| Formula | Space group | Method | Remark | Lowest optical phonon frequency at Γ (imaginary shown as negative) [cm-1] |
|---|---|---|---|---|
| TlAsSe3 | P21, No. 4 | DFT-PBEsol | - | 26.31 |
| HfNbTi2C4 | Cm, No. 8 | SevenNet-0 (machine-learned potential) | - | 127.3 |
| Mg2Sc2Zr | I4/mmm, No. 139 | DFT-PBEsol | - | 120.5 |
| NbAu2Ag | P4/mmm, No. 123 | DFT-PBEsol | - | 77.55 |
| TiTa8 | I4/mmm | PET-MAD-S 1.6 (machine-learned potential) | - | 56.12 |
| Pd5Ag2 | C2/c | EAM (force field) | - | 73.30 |
| Pb2TaRuO6 | R-3 | SevenNet-l3i5 (machine-learned potential) | - | 34.70 |
| LuCuIn | P-62m, No. 189 | MACE-MPA-0 (machine-learned potential) | - | 62.85 |
| TaNbW4 | P-3m1, No. 164 | MACE-MPA-0 (machine-learned potential) | - | 143.9 |
| RhPd3As8 | R-3, No. 148 | SevenNet-0 (machine-learned potential) | - | 53.85 |
| AuCu4 | I4/m, No. 87 | EAM (force field) | - | 125.4 |
| Ga5P4Sb | I-4, No. 82 | PET-OMAD-S+D3(BJ) (machine-learned potential) | - | 84.79 |
| Sc4RuPd3 | P4/mmm | DFT-PBEsol | - | 65.01 |
| CaLa2Ni4Ga2 | C2/m, No. 12 | PET-OMat-S (machine-learned potential) | - | 63.43 |
| Y2AsSb | P63/mmc, No. 194 | PET-MAD-S 1.6 (machine-learned potential) | - | 66.66 |
| Ag8Cu | C2/m, No. 12 | EAM (force field) | - | 48.68 |
| Mg2NiAg | Fm-3m, No. 225 | EAM (force field) | - | 117.6 |
| In2ZrF6 | C2/m, No. 12 | DFT-PBEsol | doubtful: it relaxed to a cell whose proportions differ from the given one's by over 8% | 34.07 |
| CdGaSbTe | R3m | PET-OMAD-S (machine-learned potential) | - | 35.99 |
| Mg8Au3Bi2 | Cmmm, No. 65 | DFT-PBEsol | - | 32.77 |
| Ag3Cu2Al3 | P3m1, No. 156 | PET-MAD-S 1.6 (machine-learned potential) | - | 36.94 |
| NiO2F | C2221, No. 20 | DFT-PBEsol | - | 122.7 |
| Ti3GeC | Cmcm, No. 63 | DFT-PBEsol | - | 143.8 |
| Ru2RhCoAl4 | R3m, No. 160 | DFT-PBEsol | - | 146.8 |